With PBE0-D3(BJ), we obtain for gaseous Pd(acnac)2 (acnac: 4-methylamino-3-penten-2-onato) a Pd-L bond length (L bound through N) of 2.032 angstrom, a Pd-L bond length (L bound through O) of 1.982 angstrom, a partial charge on the central Pd from IAO population analysis of 0.80 e and a net Bader charge on the Pd center of 0.89 e.